We ran harmonic transition-state theory on optB88-vdW//rev-vdW-DF2 on the reaction RhF* + H* → Rh* + HF* on Si-terminated MnP-type RhSi(011) (axes b < a < c) (remark: the same calculation in rev-vdW-DF2 missed its lab check on barriers; the saddle is only one stage's, and another may be higher; the barrier may be far too high, as the path may not begin at the reactant's lowest pose; the path may not begin at the reactant's pose; DFT didn't follow the whole path) and found that its log10 of the reverse rate constant in s⁻¹ at 300 °C, per site at unit coverages is 10.0. We ran harmonic transition-state theory on RPBE//rev-vdW-DF2 on the reaction CH2C(CH2)NH2* → CH2C(CH2)NH* + H* on Al-terminated θ-CuAl2(001) (remark: the surface itself rearranges) and found that its log10 of the reverse rate constant in s⁻¹ at 300 °C, per site at unit coverages is -1.1. We ran harmonic transition-state theory on optB88-vdW//rev-vdW-DF2 on CHOH(ads) → HCO(ads) + H(ads) on Si-terminated tetragonal WSi2(112) (remark: the same calculation in rev-vdW-DF2 missed its lab check on barriers) and found that its log10 of the reverse rate constant in s⁻¹ at 300 °C, per site at unit coverages is 0.6. We ran harmonic transition-state theory on RPBE//rev-vdW-DF2 on the reaction CH3I* → CH3* + I* on Si-terminated TaSi2(10-12) (remark: the surface itself rearranges) and found that its log10 of the reverse rate constant in s⁻¹ at 300 °C, per site at unit coverages is -3.7. When the reaction SiH3SiH2* → SiH3* + SiH2* on Si-terminated Mo3Si(110) is calculated with harmonic transition-state theory on r2SCAN+rVV10//rev-vdW-DF2 (remark: the same calculation in rev-vdW-DF2 missed its lab check on barriers), the log10 of the reverse rate constant in s⁻¹ at 300 °C, per site at unit coverages is 6.4. When the reaction Ti(CH3)(Cp)* → Ti(CH3)* + (Cp)* on Si-terminated C54-TiSi2(111) is calculated with harmonic transition-state theory on optB88-vdW//rev-vdW-DF2 (remark: the same calculation in rev-vdW-DF2 missed its lab check on barriers; the surface itself rearranges), the log10 of the reverse rate constant in s⁻¹ at 300 °C, per site at unit coverages is 5.7. When AlClI* → AlCl* + I* on Al/Rh-terminated RhAl(110) is calculated with harmonic transition-state theory on RPBE//rev-vdW-DF2 (remark: DFT didn't follow the whole path), the log10 of the reverse rate constant in s⁻¹ at 300 °C, per site at unit coverages is 6.9. When the reaction BC* → B* + C* on Si-terminated tetragonal MoSi2(112) is calculated with harmonic transition-state theory on rev-vdW-DF2 (remark: this method missed its lab check on barriers; the surface itself rearranges; an adsorbed atom has sunk below the surface; the saddle has no imaginary mode on a rigid slab), the log10 of the reverse rate constant in s⁻¹ at 300 °C, per site at unit coverages is 4.3. We ran harmonic transition-state theory on optB88-vdW//rev-vdW-DF2 on the elementary step Ta(C2H5)Cl4* + * → TaCl4* + C2H5* on Al-terminated Al3Ta(110) (remark: the same calculation in rev-vdW-DF2 missed its lab check on barriers; the program warned about an electronic state) and found that its log10 of the reverse rate constant in s⁻¹ at 300 °C, per site at unit coverages is 0.8. We ran harmonic transition-state theory on optB88-vdW//rev-vdW-DF2 on the reaction of adsorbed H2 with adsorbed O to give adsorbed OH and adsorbed H on Mo(110) pre-covered with 10.7 O atoms per nm² (cell cross-section 1.12 nm^2) (remark: the same calculation in rev-vdW-DF2 missed its lab check on clean surfaces' barriers; the layer rearranges into a lower form than its reference; the layer has a lower arrangement that the search missed; the layer rearranges into a higher form than its reference, and a lower one may exist) and found that its log10 of the reverse rate constant in s⁻¹ at 300 °C, per site at unit coverages is 0.4. We ran harmonic transition-state theory on r2SCAN+rVV10//rev-vdW-DF2 on the dissociation of adsorbed SiH2F into adsorbed SiHF and H on W(110) (remark: the same calculation in rev-vdW-DF2 missed its lab check on barriers) and found that its log10 of the reverse rate constant in s⁻¹ at 300 °C, per site at unit coverages is 8.4. When the reaction TiI4* + AlH3* → AlH3I* + TiI3* on Al-terminated γ-TiAl(110) is calculated with harmonic transition-state theory on rev-vdW-DF2 (remark: this method missed its lab check on barriers; a bond is so stretched that an adsorbate may be little more than its pieces; only an estimate, as no saddle converged; further bonds break past the saddle), the log10 of the reverse rate constant in s⁻¹ at 300 °C, per site at unit coverages is -5.0. We ran harmonic transition-state theory on r2SCAN+rVV10//rev-vdW-DF2 on the NH3 + I → NH2 + HI reaction with all species adsorbed on N/Ti-terminated TiN(100) (remark: the same calculation in rev-vdW-DF2 missed its lab check on barriers) and found that its log10 of the reverse rate constant in s⁻¹ at 300 °C, per site at unit coverages is 12.8. We ran harmonic transition-state theory on RPBE//rev-vdW-DF2 on the dissociation of adsorbed O3 into adsorbed O2 and O on Ru(0001) with 1.3 preadsorbed ethylbenzene molecules per nm² (1.59 nm² cell, PhEt: ethylbenzene) (remark: an adsorbed state may be short-lived; no saddle, as the path falls straight to the products; may be too fast, as any rise to the separated fragments isn't counted; a reactant or product has no intact minimum) and found that its log10 of the reverse rate constant in s⁻¹ at 300 °C, per site at unit coverages is -14.9. We ran harmonic transition-state theory on RPBE//rev-vdW-DF2 on dissociation of adsorbed HF into F* and H* on Ir(111) at a F precoverage of 13.6 nm⁻² (cell cross-section 1.03 nm^2) (remark: only an estimate, as no saddle converged; may be too fast, as any rise to the separated fragments isn't counted; a reactant or product has no intact minimum) and found that its log10 of the reverse rate constant in s⁻¹ at 300 °C, per site at unit coverages is 3.7. When the reaction SiI3CH3* → SiI2CH3* + I* on Si-terminated TiSi(210) (axes b < c < a) is calculated with harmonic transition-state theory on r2SCAN+rVV10//rev-vdW-DF2 (remark: the same calculation in rev-vdW-DF2 missed its lab check on barriers; the saddle is mainly another motion than the bond's breaking), the log10 of the reverse rate constant in s⁻¹ at 300 °C, per site at unit coverages is 4.4 and the log10 of the reaction probability per incident gas molecule at 300 °C is 0.0. When H atom transfer from adsorbed CH3OH to the Al-terminated Al3Ti(110) surface, leaving CH2OH* is calculated with harmonic transition-state theory on RPBE//rev-vdW-DF2 (remark: a lower minimum than the products' lies just after the saddle), the log10 of the reverse rate constant in s⁻¹ at 300 °C, per site at unit coverages is 2.2. When the elementary step Co(PF2)(PF3)2* → Co(PF3)2* + PF2* on CoAl(110) with mixed Al/Co termination is calculated with harmonic transition-state theory on rev-vdW-DF2 (remark: this method missed its lab check on barriers; no saddle, as the path falls straight to the products), the log10 of the reverse rate constant in s⁻¹ at 300 °C, per site at unit coverages is 7.7. We ran harmonic transition-state theory on RPBE//rev-vdW-DF2 on the elementary step SiCl3OH* + * → SiCl3* + OH* on Si-terminated Mo5Si3(110) (remark: the saddle is mainly another motion than the bond's breaking) and found that its log10 of the reverse rate constant in s⁻¹ at 300 °C, per site at unit coverages is 4.0 and its log10 of the reaction probability per incident gas molecule at 300 °C is -14.3. We ran harmonic transition-state theory on rev-vdW-DF2 on dissociation of H from adsorbed SiH2OC(CH3)(CHC(CH3)(O)), leaving SiHOC(CH3)(CHC(CH3)(O))* with H* also adsorbed, at Rh(211) (remark: this method missed its lab check on barriers; a bond is so stretched that an adsorbate may be little more than its pieces) and found that its log10 of the reverse rate constant in s⁻¹ at 300 °C, per site at unit coverages is 6.9. We ran harmonic transition-state theory on RPBE//rev-vdW-DF2 on the dissociation of adsorbed CH3CHO into adsorbed CH3CO and H on Cu(111) and found that its log10 of the reverse rate constant in s⁻¹ at 300 °C, per site at unit coverages is 8.2 and its log10 of the reaction probability per incident gas molecule at 300 °C is -13.7. We ran harmonic transition-state theory on optB88-vdW//rev-vdW-DF2 on SiCl2F2* → SiClF2* + Cl* on Co/Si-terminated CoSi(100) (remark: the same calculation in rev-vdW-DF2 missed its lab check on barriers; DFT didn't follow the whole path) and found that its log10 of the reverse rate constant in s⁻¹ at 300 °C, per site at unit coverages is -0.2 and its log10 of the reaction probability per incident gas molecule at 300 °C is -2.6. When the elementary step CH3C(CH)NC* → CH3CCH* + CN* on NiSi(111) with mixed Ni/Si termination is calculated with harmonic transition-state theory on rev-vdW-DF2 (remark: this method missed its lab check on barriers), the log10 of the reverse rate constant in s⁻¹ at 300 °C, per site at unit coverages is 1.6.